With transition-state theory on optB88-vdW//r2SCAN+rVV10, we obtain for the reaction O-[C3H9Si]* + GaMe3 → O-GaMe2* + [C3H9Si]Me (GaMe3 = trimethylgallium) at a full inhibitor layer of (dimethylamino)trimethylsilane (bound by SiMe3(NMe2) + H* → SiC3H9* + C2H7N; 2.5 per nm²), less one molecule per cell, on amorphous HfO2 film surface with an areal OH density of 6.7/nm² (1.19 nm² surface unit cell, gas-phase pressure of 10 Pa) (remark: not checked against measurements; one patch of a glass that a learned potential made; with estimated vibrations) a log10 of the net rate per site in s⁻¹ at 150 °C, ignoring competing reactions of -17.7, a log10 of the net rate per site in s⁻¹ at 250 °C, ignoring competing reactions of -14.8 and a log10 of the net rate per site in s⁻¹ at 350 °C, ignoring competing reactions of -12.8.